Calculated properties

Q: What does r2SCAN give for Sr2AlGe2 (space group C2/m)?
A: The density of states at the Fermi energy is 0.40 per eV per atom.